Computed values

[ωB97M-V/SMD//B3LYP-D4] aqueous cleavage of the Sn-O bond of Sn(CH3)(OH)2-OSn(OH)2CH3 (a cluster model of a tin-oxo resist) by HF with H3O⁺, 3 further explicit waters, etchant at 1 mol/L, its parts already together, a path on which the metal first binds the new group (remark: this method missed its lab check; the metal has fewer neighbors than in many solids, so may react far more easily than its film; the metal may hold too few waters; ωB97M-V's barriers on metals are below measured ones; forms with a further bridge, which can be much lower, were left out): gas-phase electronic term ΔE‡_gas of the Gibbs energy of activation at 25 °C = 44.2 kJ/mol, continuum solvation contribution to the Gibbs energy of activation at 25 °C = -4.8 kJ/mol, ZPE contribution to ΔG‡ at 25 °C = -4.8 kJ/mol, thermal enthalpy term in the activation free energy at 25 °C = -0.2 kJ/mol, entropic contribution (−TΔS‡) to the Gibbs free energy of activation at 25 °C = -0.5 kJ/mol
[PBEsol on r2SCAN+rVV10 geometries] a free-standing (-111) film of 6 cation layers cut from monoclinic (P21/c) ZrO2, with 2 H2O taken up on each face, doped with 1 Ge for Zr per 44 Å² cell, dopants in the second cation layer (remark: not checked against measurements; sensitive to the arrangement of H): doping-induced shift of the dopant-side vacuum level relative to the far-side vacuum level = 0.00 eV
[r2SCAN on HSE06 geometries] Si2N2O (Cmc21), P on Si's site next to P on Si's site, charge -1, spin 1/2, about C1 symmetry, nucleus: N with 2 Si at 1.71 to 1.74 Å and 1 P at 1.73 Å, 1.73 Å from the atom with the most spin (remark: this charge is never the stable one): ¹⁴N NQCC = -2.56 MHz, net unpaired spin inside the atomic Voronoi polyhedron = 0.071 electrons
[PBEsol ΔSCF on r2SCAN+rVV10 geometries] bare TiN(100), surface Ti atom (bonded to 5 N, and to N of the adsorbate; 0.1 Å below the adsorbate-free surface's top heavy atom) beside intact adsorbed HNEtMe, coverage 0.86 per nm² (remark: its lab check passed, but had no case like this): XPS chemical shift of Ti 2p3/2 from the substrate component = 0.13 eV
[r2SCAN] amorphous indium-zinc oxide (1:3 In:Zn), In atom (bonded to 5 O at 2.10 to 2.12 Å), defect-free, quenched sample 5 (remark: such values missed their lab check, which had only other elements; a learned potential made the glass): C_Q(¹¹⁵In) = 177 MHz, quadrupole asymmetry parameter η = 0.86
[PBEsol] α-cristobalite SiO2(101) with a single-silanol density of 4.9 nm⁻², band of the O-H stretch of weakly hydrogen-bonded OH bonded to Si (the lower in wavenumber of 2 such; one mode per cell) at the reacting site before the step Zr-O-H* + HfCl4 → Zr-O-HfCl3* + HCl (earlier: ZrCl4 binds at O-H and loses Cl as HCl, then H2O replaces the grafted group's Cl with OH, releasing HCl (three times)), 1.6 nm² cell: avg. bond length (stretching bonds) = 0.985 Å
[PBEsol on HSE06 geometries] m-HfO2, Cu_i-Al_Hf pair, charge +3, spin 1/2, about C1 symmetry, nucleus: O with 1 Al at 2.03 Å, 3 Hf at 2.22 to 2.70 Å and 1 Cu at 2.36 Å, 2.47 Å from the atom with the most spin: ¹⁷O isotropic hyperfine coupling constant = -12.0 MHz, ¹⁷O anisotropic HFCC A_aniso (A∥ = A_iso + 2A_aniso) = -19.5 MHz, eQV_zz/h at the ¹⁷O nucleus = -1.62 MHz, net unpaired spin inside the atomic Voronoi polyhedron = 0.126 electrons
[optB88-vdW//rev-vdW-DF2] reaction NiCp(NO)* → Ni(NO)* + (Cp)* on Ni/Si-terminated NiSi(111) precovered with 5.2 CH3 per nm², 1.16 nm² cell (remark: the same calculation in rev-vdW-DF2 missed its lab check on clean surfaces' barriers; the layer rearranges into a higher form than its reference, and a lower one may exist; a lower path may have been missed): E_TS relative to the gas-phase reactant = 0.81 eV